First-principles data

r2SCAN meta-GGA predicts that Ca2Rh2Al in Immm, no. 71 has an interband ε2 (0.5 eV) of 21, an interband ε2 (0.75 eV) of 14, an interband ε2 (1 eV) of 13, an interband ε2 (1.25 eV) of 19, an interband ε2 (1.5 eV) of 11 and an interband ε2 (2 eV) of 12. r2SCAN meta-GGA predicts that Ru3Al2Ge in Cmmm, no. 65 has an interband ε2 (3 eV) of 14 and an interband ε2 (5 eV) of 6.5. r2SCAN meta-GGA predicts that rock-salt TaC in Fm-3m has an interband ε2 (3 eV) of 5.5 and an interband ε2 (5 eV) of 17. r2SCAN meta-GGA predicts that Hf4C2BiSe in P-6m2, no. 187 has an interband ε2 (3 eV) of 9.2 and an interband ε2 (5 eV) of 12. r2SCAN meta-GGA gives Mg14ZnSb in P-6m2 an interband ε2 (3 eV) of 4.6 and an interband ε2 (5 eV) of 0.98. r2SCAN meta-GGA predicts that Ca2Ag5Zn12 in R-3m, no. 166 has an interband ε2 (3 eV) of 7.4 and an interband ε2 (5 eV) of 4.3. r2SCAN meta-GGA predicts that TiNiPtGa in I-4m2 has an interband ε2 (3 eV) of 20 and an interband ε2 (5 eV) of 10. r2SCAN meta-GGA gives MgCo2IrC in P4/mmm, no. 123 an interband ε2 (0.5 eV) of 9.1, an interband ε2 (0.75 eV) of 17, an interband ε2 (1 eV) of 29, an interband ε2 (1.25 eV) of 31, an interband ε2 (1.5 eV) of 30 and an interband ε2 (2 eV) of 24. r2SCAN meta-GGA gives LaPdGa2Al in I-4m2, no. 119 an interband ε2 (0.5 eV) of 49, an interband ε2 (0.75 eV) of 36, an interband ε2 (1 eV) of 27, an interband ε2 (1.25 eV) of 20, an interband ε2 (1.5 eV) of 19 and an interband ε2 (2 eV) of 16. r2SCAN meta-GGA gives ordered AuIn0.5Al1.5 in P-4m2, no. 115 an interband ε2 (3 eV) of 24 and an interband ε2 (5 eV) of 5.5. r2SCAN meta-GGA gives CaPdAl5 in P4/mmm an interband ε2 (0.5 eV) of 28, an interband ε2 (0.75 eV) of 26, an interband ε2 (1 eV) of 19, an interband ε2 (1.25 eV) of 25, an interband ε2 (1.5 eV) of 29 and an interband ε2 (2 eV) of 32. r2SCAN meta-GGA gives Ca3Au8Sb in R3m, no. 160 an interband ε2 (3 eV) of 9.7 and an interband ε2 (5 eV) of 5.5. r2SCAN meta-GGA predicts that Ca2Ni2Sn3 in C2/m, no. 12 has an interband ε2 (3 eV) of 13 and an interband ε2 (5 eV) of 7.8. r2SCAN meta-GGA predicts that PtInGa in Pnma, no. 62 has an interband ε2 (3 eV) of 11 and an interband ε2 (5 eV) of 4.2. r2SCAN meta-GGA predicts that ScIrGa4Al in P4/mmm, no. 123 has an interband ε2 (3 eV) of 13 and an interband ε2 (5 eV) of 9.7. r2SCAN meta-GGA predicts that TiIr2Zn in Fm-3m, no. 225 has an interband ε2 (0.5 eV) of 22, an interband ε2 (0.75 eV) of 20, an interband ε2 (1 eV) of 28, an interband ε2 (1.25 eV) of 35, an interband ε2 (1.5 eV) of 36 and an interband ε2 (2 eV) of 32. r2SCAN meta-GGA gives Ti2NiPdCu2Ga2 in P-4m2, no. 115 an interband ε2 (0.5 eV) of 19, an interband ε2 (0.75 eV) of 35, an interband ε2 (1 eV) of 36, an interband ε2 (1.25 eV) of 32, an interband ε2 (1.5 eV) of 23 and an interband ε2 (2 eV) of 14. r2SCAN meta-GGA predicts that Sc4AlSnN in Cmcm has an interband ε2 (3 eV) of 13 and an interband ε2 (5 eV) of 9.3. r2SCAN meta-GGA gives RhPdZnGa in F-43m an interband ε2 (0.5 eV) of 32, an interband ε2 (0.75 eV) of 24, an interband ε2 (1 eV) of 17, an interband ε2 (1.25 eV) of 14, an interband ε2 (1.5 eV) of 13 and an interband ε2 (2 eV) of 13. r2SCAN meta-GGA gives Dy4RhIn in F-43m, no. 216 an interband ε2 (0.5 eV) of 80, an interband ε2 (0.75 eV) of 49, an interband ε2 (1 eV) of 40, an interband ε2 (1.25 eV) of 34, an interband ε2 (1.5 eV) of 22 and an interband ε2 (2 eV) of 15. r2SCAN meta-GGA predicts that Sc3Ru2Ga in P4/mmm has an interband ε2 (3 eV) of 14 and an interband ε2 (5 eV) of 12. r2SCAN meta-GGA predicts that Sc3RuPd2Ga3 in P-62m, no. 189 has an interband ε2 (0.5 eV) of 52, an interband ε2 (0.75 eV) of 44, an interband ε2 (1 eV) of 37, an interband ε2 (1.25 eV) of 22, an interband ε2 (1.5 eV) of 18 and an interband ε2 (2 eV) of 16. r2SCAN meta-GGA predicts that Nb12Pd3In in Pmmm, no. 47 has an interband ε2 (0.5 eV) of 125, an interband ε2 (0.75 eV) of 92, an interband ε2 (1 eV) of 73, an interband ε2 (1.25 eV) of 56, an interband ε2 (1.5 eV) of 43 and an interband ε2 (2 eV) of 31. r2SCAN meta-GGA gives RuIr3O8 in Immm, no. 71 an interband ε2 (0.5 eV) of 38, an interband ε2 (0.75 eV) of 17, an interband ε2 (1 eV) of 13, an interband ε2 (1.25 eV) of 11, an interband ε2 (1.5 eV) of 9.9 and an interband ε2 (2 eV) of 4.0. r2SCAN meta-GGA gives Ba2MgPd2 in C2/m, no. 12 an interband ε2 (0.5 eV) of 53, an interband ε2 (0.75 eV) of 38, an interband ε2 (1 eV) of 23, an interband ε2 (1.25 eV) of 21, an interband ε2 (1.5 eV) of 15 and an interband ε2 (2 eV) of 12. r2SCAN meta-GGA predicts that Ca4Cu4Si3 in Cmcm, no. 63 has an interband ε2 (3 eV) of 8.3 and an interband ε2 (5 eV) of 6.6. r2SCAN meta-GGA gives Sc2CuGa9 in P4/mmm, no. 123 an interband ε2 (0.5 eV) of 72, an interband ε2 (0.75 eV) of 72, an interband ε2 (1 eV) of 73, an interband ε2 (1.25 eV) of 64, an interband ε2 (1.5 eV) of 63 and an interband ε2 (2 eV) of 39. r2SCAN meta-GGA predicts that MoRhPd2 in R3m, no. 160 has an interband ε2 (0.5 eV) of 122, an interband ε2 (0.75 eV) of 75, an interband ε2 (1 eV) of 60, an interband ε2 (1.25 eV) of 54, an interband ε2 (1.5 eV) of 45 and an interband ε2 (2 eV) of 32. r2SCAN meta-GGA predicts that Pd2AgAu3 in P4/mmm, no. 123 has an interband ε2 (0.5 eV) of 51, an interband ε2 (0.75 eV) of 24, an interband ε2 (1 eV) of 21, an interband ε2 (1.25 eV) of 20, an interband ε2 (1.5 eV) of 19 and an interband ε2 (2 eV) of 14. r2SCAN meta-GGA predicts that SrNiRhAs2 in P4/nmm, no. 129 has an interband ε2 (3 eV) of 11 and an interband ε2 (5 eV) of 7.1. r2SCAN meta-GGA gives Fe3Al13 in R3c, no. 161 an interband ε2 (0.5 eV) of 53, an interband ε2 (0.75 eV) of 26, an interband ε2 (1 eV) of 31, an interband ε2 (1.25 eV) of 37, an interband ε2 (1.5 eV) of 31 and an interband ε2 (2 eV) of 28. r2SCAN meta-GGA gives TaNb2 in Cmmm an interband ε2 (3 eV) of 19 and an interband ε2 (5 eV) of 23.